DFT results

formula & space group & system & theory & average surface stress (f$_{xx}$ + f$_{yy}$)/2 (positive in tension) [N/m] \\
\hline
Mg2C3 & C2/m & (010) surface, ending in Mg2C3 over Mg2C3 & r²SCAN & 2.3 \\
PtNi$_2$(001) surface & C2/m & terminated by half a plane of Ni over Ni and Pt & r²SCAN & 1.3 \\
CsCu2Sc3Te6 & C2/m & (20-1) surface, ending in half a plane of Cs over Te & r2SCAN+rVV10 & 0.2 \\
rock-salt YAs & Fm-3m & (110) surface, ending in half a plane of YAs over YAs & r²SCAN & 0.6 \\